DFT results

When H2·H2O (P41212) is calculated with G0W0 with the Bethe-Salpeter equation (from r2SCAN) (remark: estimated for the indirect exciton, with the direct one at 9.13 eV), the computed optical energy gap from BSE on top of G0W0 is 8.93 eV.